Computed values

Q: What does r2SCAN+rVV10 give for the band of the bend of OH bonded to Si (mixed with the motion of the slab's own bonds; Si-O stretch of OH bonded to Si; the 3rd highest in wavenumber of 4 such; one mode per cell) at the reacting site before the step O-H* + Hf(NEtMe)4 → O-Hf(NEtMe)3* + HNEtMe on a-SiO$_{2}$ surface at a coverage of 4.1 OH/nm² (simulation cell of 1.5 nm²) (remark: such values missed their lab check in r2SCAN+rVV10; one small patch, and a learned potential made the glass; less sure, as it couples to atoms that were held)?
A: The harmonic frequency is 870 cm⁻¹.

Q: What does r2SCAN + T-matrix and Boltzmann transport give for a substitutional Ru dopant (Ru$_{Ge}$) in diamond-cubic Ge (charge q = 0, n$_{def}$ = 1×10²⁰ cm⁻³) (remark: this method missed its lab check)?
A: The 200 K lattice thermal conductivity is 72.7 W m-1 K-1, the 400 K lattice thermal conductivity is 37.1 W m-1 K-1 and the 600 K lattice thermal conductivity is 24.8 W m-1 K-1.

Task: estimate the DFT-PBEsol result for the band of the bend of NH bonded to two Si (the 2nd highest in wavenumber of 4 such; one mode per cell) at the reacting site before the step N-HfCl3* + NH3 → N-HfCl2(NH2)* + HCl (earlier: HfCl4 binds at N-H and loses Cl as HCl) on β-Si3N4(0001) with 6.0 NH2 and 6.0 NH per nm² (1.5 nm² cell) (remark: not checked against measurements; rough, from few k-points).
Answer: sum of the two in-plane components of the infrared intensity per cell 260 km/mol

Q: What does transition-state theory on rev-vdW-DF2//r2SCAN+rVV10 give for tricarbonyl(trimethylenemethane)ruthenium adsorbed on a full inhibitor layer of ethanol (bound by EtOH → C2H5O* + ½ H2; 5.9 per nm²) on bare Mo(110) (1.54 nm² cell, gas at 10 Pa) (remark: not checked against measurements; it binds more strongly between the inhibitors; with estimated vibrations)?
A: The log10 of the equilibrium fractional coverage by the intact molecule at 250 °C, ignoring reactions is -11.0.

Task: estimate the rev-vdW-DF2//PBE0-D3(BJ) result for the gas-phase reaction IrI3 → IrI2 + I (remark: not checked against measurements; a ground state's spin is unsure; spin-orbit coupling is treated only roughly).
Answer: reaction enthalpy at 298 K 205.8 kJ mol⁻¹

Task: estimate the rev-vdW-DF2 result for the band of the bend of SiH bonded to three Si (4 modes per cell) at the reacting site before the step O-H* + MoO2Cl2 → O-MoO2Cl* + HCl on OH/H-terminated Si(100)-(2×1) (one of each per dimer, all OH on the same side of the dimer row) (simulation cell of 1.2 nm²) (remark: not checked against measurements).
Answer: IR intensity per cell with the field normal to the surface 0.7 km/mol

Task: estimate the DFT-PBEsol result for polar orthorhombic (Pca21) Hf0.5Zr0.5O2 with Gd on 12.5% of the cation sites and Ta on 12.5% of the cation sites (stress-free, one quasi-random Hf12Zr12Gd4Ta4O64 cell, uniform polarization reversal with the polar and spacer layers swapping roles) (remark: not checked against measurements; another path to the same state is lower).
Answer: energy barrier for polarization reversal 70.4 meV per formula unit

Task: estimate the r2SCAN+rVV10 on rev-vdW-DF2 geometries result for an ordered monolayer of the thiol C10H5F17S (R-SH → RS* + ½ H2, R = 1H,1H,2H,2H-perfluorodecyl) on pristine Cu(100) (1-molecule cell, 2.63 molecules/nm²) (remark: not checked against measurements).
Answer: substrate work function before coating 4.66 eV